1. interstitial O near the interface of amorphous SiO2 on amorphous InGaZnO4, 2.9 Å into the amorphous InGaZnO4 from interface 2, bonded to 2 O + 1 Zn at charge +2, bonded to 1 In + 1 Si + 2 Zn at charge -2: HSE (remark: one site in one model; shallow levels aren't counted; includes a wider rearrangement of the stack; its depth differs with its charge) stable charge state at the a-InGaZnO$_{4}$ VBM 2 e, stable defect charge for the Fermi level at the bottom of the conduction band of amorphous InGaZnO$_{4}$ -2 e
2. Al on Ga's site with added F near the interface of amorphous Al2O3 on amorphous InGaZnO4, 6.3 Å into the amorphous InGaZnO4 from interface 1: TASK (remark: one site in one model; shallow levels aren't counted) stable charge state at the a-InGaZnO$_{4}$ VBM 0.00 e, stable defect charge for the Fermi level at the bottom of the conduction band of amorphous InGaZnO$_{4}$ -1 e